compound, system, theory, remark, result
low-density amorphous InGaZnO₄ (5.53 g/cm³), "O atom (bonded to 1 In, 1 Ga and 1 Zn; 3.04 Å from the defect) at an O vacancy holding two H (charge +2; as one H on metal and a hydroxyl; the missing O was bonded to 2 In and 1 Zn; nearest metals In at 2.1 Å, In at 2.1 Å, Zn at 2.6 Å, Zn at 3.6 Å and Zn at 3.6 Å)", r2SCAN meta-GGA, such values missed their lab check; a learned potential made the glass, C_Q(¹⁷O) 5.70 MHz; quadrupole asymmetry parameter η 0.48
amorphous SiO₂ with 4.1 OH/nm², "reaction O-Si(OEt)3* + H2O → O-Si(OH)(OEt)2* + EtOH (co-reactant's ligand exchange; following O-H* + Si(OEt)4 → O-Si(OEt)3* + EtOH; the grafted Si is bonded to one O of the surface), A = 1.45 nm² per surface cell", r²SCAN+rVV10, one patch of a glass that a learned potential made, "R(Si-O) in the transition-state geometry, new bond 1.83 Å; distance between H and O at the transition state, the shorter of two bonds the reaction forms 1.27 Å; TS bond distance H-O, longer of the two bonds formed in the reaction 1.51 Å; transition-state interatomic distance of the O–H bond broken in the reaction, smaller of two values 1.02 Å; TS bond length of the longer of the two O–H bonds that are cleaved 1.15 Å; TS bond length of the Si–O bond that is cleaved 1.81 Å"
clean (1̄11)-oriented monoclinic HfO₂ surface, "C atom (bonded to 3 C and Ru; one of 2 alike) of intact adsorbed Ru(EtCp)2, at a coverage of 0.76/nm²", PBEsol ΔSCF on r²SCAN+rVV10 geometries, not checked against measurements, core-level C 1s binding-energy shift (relative to C bonded to 3 C and Ru in gaseous Ru(EtCp)2) 0.14 eV
clean Mo(110) surface, "reaction MoCp2H2 → MoH(C5H5)2* + H* (MoCp2H2 = bis(cyclopentadienyl)dihydridomolybdenum) at a full inhibitor layer of acetylacetone (enol) (bound by Hacac → C5H7O2* + ½ H2; 3.3 per nm²), at a gas pressure of 10 Pa, in a 1.54 nm² simulation cell", transition-state theory on r²SCAN+rVV10, "not checked against measurements; a structure isn't fully relaxed; from a constrained structure, not a true saddle; the final products' energy is unknown; the top may be a constrained point on the way into the layer; with estimated vibrations", "log10 of the net turnover frequency in s⁻¹ at 150 °C, neglecting competing reactions -64.4; log10 of the net turnover frequency in s⁻¹ at 250 °C, neglecting competing reactions -52.4; log10 of the net turnover frequency in s⁻¹ at 350 °C, neglecting competing reactions -44.1"